Calculated properties

Q: What does r²SCAN give for Pd6TaHf(0001) in P6_3/mmc, No. 194?
A: The surface energy per unit area is 1.8 J/m2.

Q: What does r2SCAN+rVV10 give for NbOI3(2 0 1) in C2, No. 5?
A: The surface energy per unit area is 0.2 J/m2.

Q: What does r²SCAN give for the (100) surface of KNa2BiTe3 in P213?
A: The surface energy per unit area is 0.2 J/m2.

Q: What does r²SCAN give for the (111) surface of ThZr2O6 in P-1?
A: The surface energy per unit area is 1.0 J/m2.

Q: What does r²SCAN give for full-Heusler MnRh2Si(3 3 1)?
A: The surface energy per unit area is 1.9 J/m2.

Task: estimate the r2SCAN+rVV10 result for the (001) surface of B2SO6 in Ibam.
Answer: surface energy per unit area 0.3 J/m2

Q: What does GGA-PBEsol give for AlB2-type MgB2(10-11)?
A: The surface energy per unit area is 2.0 J/m2.

Q: What does r2SCAN+rVV10 give for ScLuSb2(1 1 0) in P4/mmm, No. 123?
A: The surface energy per unit area is 0.8 J/m2.